Calculations on an O atom (neighbours Zn at 1.92 Å (which has 4 O), Zn at 2.01 Å (3 O), In at 2.07 Å (5 O), In at 2.42 Å (5 O)) in amorphous InGaZnO4 of low density (5.24 g/cm³) (defect-free, quenched sample 1) with r²SCAN (remark: not checked against measurements; a learned potential made the glass) yield an initial-state O 1s binding-energy shift (relative to its element's mean in the defect-free film) of -0.32 eV.